orthorhombic RbHS (Cmcm), (001) biaxial strain, ε = +1% by BEEF-vdW -> atomic volume 28.4 Å3/atom
cubic ScGaF₆ (Fm3̄m), at the lattice parameters of ScAlF₆ by GW (G0W0@HSE06) -> theoretical electronic band gap 11.97 eV
rhombohedral Ga₂SnPbSe₂ (R3m) by DFT (LDA) (remark: doubtful: the cells may differ in a second way, such as a distortion that only some of them made, so their differences needn't come from the stated change) -> atomic volume 24.9 Å3/atom
LaTiPt2Al (I-4m2) by r²SCAN-L -> density of states within about 0.2 eV of the Fermi energy 1.046 states/eV per atom
tetragonal Zn₂GeTe₄ (I4̄) by SevenNet-l3i5 (machine-learned potential) -> atomic volume 31.0 Å3/atom
Pt3PdSi2 (C222) by HSE12s -> softest optical mode frequency at q = 0 (negative if unstable) 86.53 1/cm
cubic Ba₂AuBi (Fm3̄m) by GAM -> E_f -0.64 eV/atom
trigonal HfRuBr₆ (P3̄1m) by HSE06+D3 -> highest phonon frequency at q = 0 for the cell used in the calculation 256.3 1/cm
rhombohedral Hf₂In₂N (R3̄m), under 12 GPa pressure by r²SCAN+SOC -> theoretical electronic band gap 0.00 eV
orthorhombic MgYAl₄ (Immm) by SevenNet-l3i5 (machine-learned potential) -> atomic volume 19.8 Å3/atom
monoclinic MgZnSb₂O₇ (C2) by PBEsol+D3(BJ) -> electron band mass 0.30 m₀
monoclinic Zn₃Si₂GeP₆ (C2) by DFT-PBEsol -> K_0 90 GPa
antifluorite Mg₂Si, under 3 GPa pressure by DFT (LDA) -> softest optical mode frequency at q = 0 (negative if unstable) 280.8 1/cm
rhombohedral CdZn₄S₅ (R3m) by Stillinger-Weber (force field) -> K_0 79 GPa
tetragonal FeGa₂Se₄ (I4̄2m) by PBEsol+DMFT -> long-time d-shell moment in the paramagnet (maximum over sites) 3.745 Bohr magnetons, largest instantaneous d-electron local moment 3.792 Bohr magnetons
rhombohedral Ra₂LaSbO₆ (R3̄), at the lattice parameters of Ra₂LaBiO₆ by DFT-PBEsol -> static k value 38.0